Computed values

| Crystal | Space group | Method | Remark | Result |
|---|---|---|---|---|
| scheelite-type zirconium germanate | - | LDA | doubtful: it includes the strain energy of another functional's geometry | formation energy -2.95 eV/atom |
| HgCd₂F₆ | No. 71 | PBEsol | - | elastic Debye temperature 264.1 K |